Q: What does PW91 give for B2 TiRu (Pm-3m) (uniaxial strain ε = +2.4% along [110]) (remark: without LO-TO splitting)?
A: The highest optical phonon frequency at Γ is 218 cm-1.

Task: estimate the r²SCAN result for CoO (cobalt monoxide) (R-3m).
Answer: average DOS within approximately ±0.4 eV of the Fermi level 0.675 states/eV per atom and maximum atom-resolved spin moment 2.510 μ_B
Experimentally, CoO (NaCl type, Fm-3m) has an ordered moment of 3.8 μB (for Co, extrapolated to 0 K).

Task: estimate the LDA result for WMoS2Se2 (P-6m2).
Answer: electron band mass 0.63 m_e

Q: What does revTPSS give for Mg2CdZnO4 (P4/mmm) (+1.5% (001) biaxial strain) (remark: doubtful: so small a gap may close between the k-points)?
A: The theoretical energy band gap is 0.03 eV.